{"formula": "RuAl (CsCl prototype), Σ5 (310)[001] symmetric tilt GB, Cu on Al site", "case": "replacing Al at the most compressed boundary site, coverage of one solute atom per 0.84 nm²", "xc": "DFT (r2SCAN)", "remark": "not checked against measurements", "bulk-to-segregation-site energy difference for the solute, substitutional in bulk RuAl as reference (negative = exothermic segregation) [eV]": -0.04}